Calculated properties

Formula; Symmetry; Theory; Ge 4s PDOS per atom integrated over occupied states; Barycentre of the filled part of the Ge 4s band referenced to the Fermi energy [eV]; Ge 4p PDOS per atom integrated over occupied states; Barycentre of the filled part of the Ge 4p band referenced to the Fermi energy [eV]
CoGd₂Ge₂; C2/m; DFT-r2SCAN; 1.4; -8.75; 3.0; -2.66